formula & space group & case & functional & remark & result \\
\hline
pair of neutral Ni and Y atoms in vacuum & - & lowest-energy electronic solution found & scalar-relativistic r²SCAN & - & E(HOMO) at a distance of 2 Å -3.41 eV \\
amorphous In-Zn oxide (In:Zn = 5:1) & - & O atom (bonded to 3 In; 3.01 Å from the defect) at an O vacancy holding one H (charge -1; as H on metal; the missing O was bonded to 3 In; nearest metals In at 1.9 Å, In at 2.0 Å, In at 2.4 Å, In at 2.7 Å and Zn at 4.0 Å) & LAK on r²SCAN geometries & such values missed their lab check; a learned potential made the glass; the structure isn't a minimum in HSE06; it may ionize in a larger cell; metals trap two of the electrons, and in HSE06 such forms are almost never as stable as charge +1 & ¹⁷O C_Q 3.86 MHz \\
c-Si & - & nearest-neighbor Au$_\text{Si}$–F$_\text{i}$ pair, charge +1, spin 1/2, about Cs symmetry, nucleus: Si with 3 Si at 2.34 Å and 1 Au at 2.46 Å, with the most spin & PBEsol on HSE06 geometries & the isotropic part lacks core polarization & ²⁹Si a$_{iso}$ -58.6 MHz; anisotropic ²⁹Si hyperfine constant b (A∥ = a + 2b) -26.0 MHz \\
gas-phase dissociation Mo(NtBu)(OH) → Mo(NtBu) + OH & - & - & ωB97M-V//ωB97X-D3(BJ) & not checked against measurements; a ground state's spin is unsure & bond cleavage energy at 0 K 5.02 eV \\
wurtzite-type Al$_{0.75}$Sc$_{0.25}$N with lanthanum substituted on 16.7% of the cation sites & - & (0001) thin film under 0% biaxial strain, one quasirandom Al$_{28}$Sc$_{12}$La$_8$N$_{48}$ supercell & LDA & not checked against measurements & a-axis length 3.340 Å; lattice parameter c 5.134 Å \\
oxygen vacancy in amorphous mixed Ga–Zn oxide, metal ratio Ga:Zn = 2:1 & - & averaged over 15 sites with 2 Ga and 1 Zn around the O site & HSE06 & a learned potential made the glass; not checked against measurements & lowest single-hop migration barrier of the vacancy in charge state +2 0.90 eV \\
non-crystalline SiO$_2$ with 4.1 surface OH groups per square nanometer & - & reaction O-H* + Hf(MeCp)2Me(OMe) → O-Hf(MeCp)2Me* + MeOH (Hf(MeCp)2Me(OMe) = methoxo(methyl)bis(methylcyclopentadienyl)hafnium) at a full inhibitor layer of (dimethylamino)trimethylsilane (bound by SiMe3(NMe2) + H* → SiC3H9* + C2H7N; 2.8 per nm²), less one molecule per cell,, 1.45 nm² of surface per supercell & ωB97M-V//r²SCAN+rVV10 & not checked against measurements; an unconfirmed saddle; one patch of a glass that a learned potential made; the slab has a lower form & ΔE‡ relative to the separated reactants -0.44 eV; reaction barrier from the adsorbed state 0.70 eV; shift of the transition-state energy by the inhibitor, inhibited less uninhibited surface, each at its best site 0.48 eV \\
beta-Ga$_2$O$_3$ & - & point defect Ge$_\text{Ga}$, tetrahedrally coordinated Ga site, charge state +1, free-carrier scattering neglected, defect concentration 1 × 10²⁰ cm⁻³, directionally averaged & HSE06 (partly with r²SCAN force constants) + T-matrix and Boltzmann transport & the same calculation in r2SCAN missed its lab check on dopants that give free carriers & lattice thermal conductivity at room temperature with defect scattering from the mass difference only 16.2 W m-1 K-1 \\
amorphous SiO2 on amorphous InGaZnO4 (model 2) & - & In atom (bonded to 6 O at 2.07 to 2.29 Å; 2.6 Å into the amorphous InGaZnO4 from the interface) in a stack & PBEsol ΔSCF on HSE06 geometries & atoms' shifts narrowly missed their lab check; one small model of the interface & ΔBE(In 3d) vs. the amorphous InGaZnO$_4$ interior mean 0.03 eV; initial-state contribution to the In 3d core-level shift relative to the mean line inside the amorphous InGaZnO$_4$ -0.04 eV; final-state screening component of the In 3d XPS shift from the mean line in the bulk-like region of the amorphous InGaZnO$_4$ 0.07 eV \\
atomic O on mono-Cl-terminated Ge(111) & - & surface coverage 0.80 /nm² & ωB97M-V//r²SCAN+rVV10 & not checked against measurements; a bond of the surface opens & adsorption energy, defined as E(adsorbate/surface) − E(surface) − E(free adsorbate) -4.34 eV; adsorption energy referenced to half a gas-phase O$_2$ molecule -1.66 eV \\
non-crystalline In–Ga–Zn oxide with [In]:[Ga]:[Zn] = 4:2:3 & - & In atom (bonded to 4 O; to 5 O without the defect; 2.93 Å from the defect) at an O vacancy holding one H (charge +1; as H on metal; the missing O was bonded to 2 In and 1 Ga; nearest metals Ga at 1.6 Å, In at 2.1 Å, In at 2.9 Å, In at 3.1 Å and Ga at 3.2 Å) & HSE06 on r²SCAN geometries & such values missed their lab check, which had only other elements; a learned potential made the glass & nuclear quadrupole interaction constant C_Q(¹¹⁵In) 269 MHz \\
α-Al$_2$O$_3$ & R$\bar{3}$c & point defect P$_\text{Al}$, total magnetization (μB): 1 for q = +1, 0 for q = 0 & DD-r²SCAN + one-dimensional multiphonon theory with HSE06 coupling & one charge is never the lowest (negative U); from an extrapolated curve; other routes probably dominate; such values missed their lab check badly, and real capture can be far faster & direct MPE electron capture cross section at room temperature (initial charge +1) 8.7e-20 cm² \\
reaction Ru(dmbd)* → Ru(CH3C(CH)C(CH2)CH3)* + H* on Ru(10-15) & - & dmbd: 2,3-dimethylbutadiene & rev-vdW-DF2 & this method missed its lab check & E$_{TS}$ − E$_{IS}$, with the adsorbed reactant as initial state 0.67 eV \\
bare (110) face of tungsten & - & H2O adsorbed on a full inhibitor layer of 3-hexyne (bound by hexyne → C6H9* + ½ H2; 3.4 per nm²), 1.48 nm² of surface per supercell & r²SCAN+rVV10 & this method missed its lab check on layers' densities and losses & adsorption energy of the intact molecule, negative when bound -0.44 eV \\
oxygen vacancy in amorphous mixed Ga–Zn oxide, metal ratio Ga:Zn = 1:2 & - & structure 6, 156 atoms per cell & HSE06 (relaxed in HSE06) + transition-state theory with r²SCAN prefactors & a learned potential made the glass; not checked against measurements & trap-limited defect diffusivity at 100 °C as log10(D in cm²/s), E$_F$ at the CBM, trapping in charge state 0 -27.2; trap-limited defect diffusivity at 200 °C as log10(D in cm²/s), E$_F$ at the CBM, trapping in charge state 0 -21.6; trap-limited defect diffusivity at 300 °C as log10(D in cm²/s), E$_F$ at the CBM, trapping in charge state 0 -18.0; trap-limited defect diffusivity at 400 °C as log10(D in cm²/s), E$_F$ at the CBM, trapping in charge state 0 -15.5 \\
clean Si(001)-2×1 & - & reaction AsH3(g) → AsH2* + H* (dissociative adsorption; AsH2 goes to the Si atom and H to the Sb atom) at the two atoms of one dimer (bare Si and bare Sb), 2.36 nm² cell & r²SCAN+rVV10 & - & TS distance between the As and Si atoms that become bonded 2.40 Å; TS distance between the H and Sb atoms that become bonded 2.00 Å; d(As–H) at the TS (bond cleaved) 1.87 Å; minimum possible magnitude of the imaginary frequency at the saddle point 863 cm⁻¹ \\